With r2SCAN, we obtain for LiCu2TaS4 (P-42m) a C$_{44}$ of 6.46 GPa, a highest Γ-point phonon frequency of the simulation cell of 434.8 cm^-1, a Poisson's ratio ν$_{H}$ in the Hill approximation of 0.253, a v$_{L}$ (polycrystal) of 3.374 km s⁻¹, a polycrystalline transverse sound velocity of 1.940 km s⁻¹ and an elastic Debye temperature θ$_{D}$ of 225.5 K.